{"formula": "rutile GeO2 (100)", "sg": "#136", "case": "4.4 Å film", "xc": "DFT-LDA", "E_vac − E_CBM [eV]": 6.26}
{"formula": "WPt6Al6", "sg": "Cm", "case": "neutral Al vacancy (site 1 of 4), 26-atom cell", "xc": "GGA-PBEsol", "electronic density of states near the Fermi level (within about 0.4 eV) [states/eV per atom]": 0.416}